Calculated properties

formula; system; theory; remark; Fermi level above the amorphous In3GaZn2O8 VBM at which charge states +4 and +3 have equal formation energy [eV]; Fermi level above the amorphous In3GaZn2O8 VBM at which charge states +3 and +2 have equal formation energy [eV]; Fermi level above the amorphous In3GaZn2O8 VBM at which charge states +3 and +1 have equal formation energy [eV]
near-interface W_In plus H in an a-HfO2/a-In3GaZn2O8 stack; 3.0 Å into the amorphous In3GaZn2O8 from interface 1; HSE06; "one site in one model; one charge is only metastable; the glass itself may hold the carrier; the passivant doesn't stay bonded at the defect; this method missed its lab check"; 2.27; 2.64; 2.46